| Formula | Symmetry | Functional | Result |
|---|---|---|---|
| NiCaP4O12 | No. 15 | r²SCAN+U | bulk modulus 56 GPa |
| CoZrScSi2 | No. 12 | DFT (r2SCAN) | magnetic moment 0.1 μB per atom |